Calculated properties

[transition-state theory on rev-vdW-DF2//r2SCAN+rVV10] a-SiO2 (4.1 OH/nm²), reaction O-H* + GeCl4 → O-GeCl3* + HCl, surface cell area 1.45 nm², p = 10 Pa (remark: this method missed its lab check on sticking probabilities; a higher saddle may lie on the way; one patch of a glass that a learned potential made; the adsorbed and transition states count from slightly different forms of the surface; the slab has a lower form): Arrhenius activation energy of the reaction from the adsorbed state at 250 °C = 0.92 eV, base-10 logarithm of the unimolecular rate constant from the adsorbed state in s⁻¹ at 250 °C = 2.6
[r²SCAN] MnP-type PtGe [Pnma], r2SCAN structure, axes b < a < c: Fermi velocity averaged over the Fermi surface = 7.73 ×10⁵ m/s
[ωB97X-D3(BJ)] product complex of the gas-phase ligand exchange Ti(N(CH3)2)3Cp + BH3 → TiH(N(CH3)2)2Cp + BH2N(CH3)2, S = 0: S − ΣS(free reactants) at 298 K, 1 bar = -207.2 J/(mol K), r(N–B) for the extra bond linking the two reactants = 1.58 angstrom, Mayer bond order of the additional N–B bond between the two reactants = 0.75, Hirshfeld charge of the first reactant fragment = 0.31 e
[PBEsol ΔSCF on r2SCAN+rVV10 geometries] bare a-InGaZnO4 surface, surface In atom (bonded to 3 O, and to C of the adsorbate; 0.5 Å below the adsorbate-free surface's top heavy atom) beside reacted ZnEt2 (split into C2H5Zn (on O) and C2H5 (on In)), adsorbed at a surface density of 0.86 × 10¹⁴ per cm² (remark: its lab check passed, but had no case like this; one small patch, and a learned potential made the glass; other products may be lower): EB(In 3d5/2) − EB(substrate In 3d5/2) = -0.09 eV
[HSE06-D3(BJ)//r2SCAN+rVV10] ZnF2(110) surface with one added formula unit of ZnF2, reaction Zn* + 2 F* + HCl(g) → ZnFCl(g) + HF(g) at the added Zn atom (originally bonded to 5 F), periodic surface cell, 1.65 nm² in area (remark: r2SCAN+rVV10 missed its lab check on which materials etch): overall reaction energy per removed atom = 1.42 eV
[GGA-PBEsol] vacancy-compensated N-doped HfO2 (monoclinic, P21/c) with 9.38% N on anion sites and 4.69% vacancies on O sites, unstrained Hf32O55N6 supercell (remark: not checked against measurements): smallest pseudocubic lattice constant = 5.109 angstrom, length of the middle pseudocubic axis = 5.152 angstrom, longest pseudocubic axis = 5.267 angstrom
[ωB97M-V//ωB97X-D3(BJ)] gaseous NiCl2(thf), name: dichloro(tetrahydrofuran)nickel: ground-state 2S + 1 value = 3
[HSE06 at r2SCAN's lattice] 4H-SiC [P63mc], N-H pair (N_i–H_i), 4H polytype, charge 0, Cs symmetry, local vibrational mode: the 3rd highest of 8, mainly a stretch of C-N: harmonic frequency ω = 1326 cm⁻¹
[LDA on r2SCAN+rVV10 geometries] a free-standing (100) film of 8 cation layers cut from rock salt (Fm-3m) MgO, 2×2 cell, with 5 H2O taken up on each face per 35 Å² cell (remark: not checked against measurements; some molecules are loosely bound and turn easily; sensitive to the arrangement of H): absolute vacuum-level difference between the two surfaces = 0.00 eV
[PBEsol on rescaled r2SCAN geometries] Al [Fm-3m], complex of substitutional Mn_Al with off-centre F_Al, separated by 3.41 Å, their lattice sites by 3.99 Å, 2 host atoms adjacent to both, 3 Al around F, 108-site supercell (remark: the same calculation in r2SCAN missed its lab check on indium's pairs in Cu and Ag; takes r2SCAN's k-mesh correction, which is too large for this functional; may include binding to the vacancy beside F; may not be converged with the k-mesh): E_bind (> 0 attractive, < 0 repulsive) = 0.103 eV
[HSE06 + transition-state theory with a kT/h prefactor] a Si dangling bond (backed by three Si) near the interface of HfSiO4 on Si(001), 0.6 Å into the Si from interface 1, the upper (001) face of Si against HfSiO4, total charge 0, reaction: Si• + HF → Si-F + H (remark: one path at one site in one model; the released atom ends up bonded, not free; more than one step, with one saddle converged; not checked against measurements): log10 of the forward rate constant (s⁻¹) from the ZPE-corrected barrier at 125 °C = -0.7, log10 of the forward rate constant (s⁻¹) from the ZPE-corrected barrier at 400 °C = 5.1, zero-point-corrected log10 of the reverse reaction rate in s⁻¹ at 125 °C = 7.1, zero-point-corrected log10 of the reverse reaction rate in s⁻¹ at 400 °C = 9.7
[PBE0-D3(BJ)//ωB97X-D3(BJ)] gas-phase dissociation SeEtCl → SeCl + C2H5 (remark: not checked against measurements): bond dissociation energy at 0 K = 2.54 eV
[scalar-relativistic PBE0] Mo + Os system (two neutral atoms in free space), lowest-energy state found, with respect to the isolated atoms (remark: not checked against measurements; lacks spin-orbit coupling, which matters here): E_int at R = 1.1 Å = 134.7 eV, E_int at R = 1.2 Å = 79.85 eV, E_int at R = 1.3 Å = 45.89 eV, E_int at R = 1.4 Å = 25.12 eV, E_int at R = 1.5 Å = 12.59 eV, E_int at R = 1.6 Å = 5.220 eV
[ωB97M-V//ωB97X-D3(BJ)] gas-phase dissociative ionization e⁻ + TiCl4(OMe2) → TiCl3(OMe2)⁺ + Cl + 2 e⁻ (remark: not checked against measurements): thermochemical onset at 0 K = 10.28 eV
[PBE0-D3(BJ)//ωB97X-D3(BJ)] gas-phase dissociative electron attachment e⁻ + CH2FCH=CH2 → C2H3⁻ + CH2F, parent molecule: 3-fluoropropene (remark: not checked against measurements): thermochemical onset at 0 K = 3.70 eV
[RPBE] GaAs [F-43m], under uniaxial tension along [100], all other stress components relaxed: true tensile stress at 30% strain = 15.7 GPa, true tensile stress at 32.5% strain = 15.6 GPa, true tensile stress at 35% strain = 15.0 GPa